Simulation summary

With r²SCAN, we obtain for Ba2PtAl2 in #166 an electronic density of states near the Fermi level (within about 0.2 eV) of 1.000 states/eV per atom, a direction-averaged Drude plasma frequency of 3.412 eV, a Drude ħω_p (ab-plane component) of 3.769 eV, a bare c-axis plasma frequency ωp,c of 2.549 eV, a (ρλ)_avg over directions of 15.72 10⁻¹⁶ Ω m² and a basal-plane ρλ of 13.67 10⁻¹⁶ Ω m². With GGA-PBEsol, we obtain for LaAl2Si2 in #164 (+2% biaxial strain in the (0001) plane) an electronic density of states near the Fermi level (within about 0.2 eV) of 0.382 states/eV per atom, a ΔE vs. the undeformed cell of 6.044 meV atom⁻¹ and an average in-plane stress (tensile positive) of 2.211 GPa. Calculations on HfPt2Si2 in #139 (on the lattice of HfNi2Si2) with r²SCAN yield an electronic density of states near the Fermi level (within about 0.2 eV) of 0.451 states/eV per atom. With LDA, we obtain for Zn7Al in #187 an electronic density of states near the Fermi level (within about 0.2 eV) of 0.254 states/eV per atom. With HSE, we obtain for Sc2HfN in #71 (+1.2% biaxial strain in the (001) plane) an electronic density of states near the Fermi level (within about 0.2 eV) of 0.463 states/eV per atom, an average electron speed at the Fermi level of 3.958 10⁵ m/s, a ΔE vs. the undeformed cell of 5.030 meV atom⁻¹ and an average in-plane stress (tensile positive) of 3.556 GPa. Calculations on HfTaRh6 in #123 with r2SCAN+SOC yield an electronic density of states near the Fermi level (within about 0.2 eV) of 0.598 states/eV per atom. Calculations on InAu2Sb in R-3m (+2.4% uniaxial strain along [1-100]) with r²SCAN yield an electronic density of states near the Fermi level (within about 0.2 eV) of 0.439 states/eV per atom, an average electron speed at the Fermi level of 10.79 10⁵ m/s and a uniaxial stress (+ tensile, − compressive) of -0.237 GPa. Calculations on HfIr2B2 in #139 with r2SCAN+rVV10 yield an electronic density of states near the Fermi level (within about 0.2 eV) of 0.221 states/eV per atom. With HISS, we obtain for AuAg2In in #139 an electronic density of states near the Fermi level (within about 0.2 eV) of 0.246 states/eV per atom and an average electron speed at the Fermi level of 14.22 10⁵ m/s. With GFN1-xTB (tight binding), we obtain for Si3C in #164 (+1% uniaxial strain along [11-20]) an electronic density of states near the Fermi level (within about 0.2 eV) of 0.141 states/eV per atom, a ΔE vs. the undeformed cell of 0.719 meV atom⁻¹ and a uniaxial stress (+ tensile, − compressive) of 1.521 GPa. Calculations on CoS (cobaltous sulfide) in #194 (on the lattice of TaS) with PBEsol+SOC yield an electronic density of states near the Fermi level (within about 0.2 eV) of 2.089 states/eV per atom, a largest atomic spin magnetic moment of 1.458 μ_B and a maximum absolute local orbital moment of 0.171 μ_B. Calculations on LaY3Ag2 in #123 with r²SCAN yield an electronic density of states near the Fermi level (within about 0.2 eV) of 1.043 states/eV per atom, a direction-averaged Drude plasma frequency of 3.641 eV, a Drude ħω_p (ab-plane component) of 4.038 eV, a (ρλ)_avg over directions of 14.27 10⁻¹⁶ Ω m², a basal-plane ρλ of 11.61 10⁻¹⁶ Ω m² and a c-axis resistivity scaling figure of merit (ρ0λ) of 26.37 10⁻¹⁶ Ω m².